Computed values

| Compound | Symmetry | System | Method | Calculated bandgap energy [eV] | lab value |
|---|---|---|---|---|---|
| Sn | Cmcm | - | DFT-HSE06 | 0.37 | Sn (α (gray tin)): band gap 0.0 eV |
| AlNbO4 | P2/c | -2% biaxial strain in the (100) plane | GW (G0W0@PBEsol) | 5.04 | - |
| Ti3WNi2 | P4/mmm | - | vdW-DF-cx | 0.00 | - |
| SnSi3 | P-6m2 | - | M06-SX | 0.00 | - |
| YPt2Zn3 | Cmmm | - | DFT-r2SCAN | 0.00 | - |
| SbN9 | R-3 | at 4 GPa | GW (G0W0@PBEsol) | 3.83 | - |
| Cs2ZrBr5I | I4mm | -0.8% biaxial strain in the (100) plane | DD-RSH-CAM | 4.65 | - |
| RbNaMgO2 | C2/c | -1.5% biaxial strain in the (001) plane | DFT-HSE06 | 4.31 | - |
| Ta3Tl | P4/mmm | at 4.5 GPa | DFT-HSE06 | 0.00 | - |
| TaCr2 | Fd-3m | -1% uniaxial strain along [111] | rev-vdW-DF2 | 0.00 | - |
| In4GeBi2S | I-42m | - | mBEEF | 0.00 | - |
| TiVN | P4/mmm | on the lattice of TiTaN | DFT-HSE06 | 0.00 | - |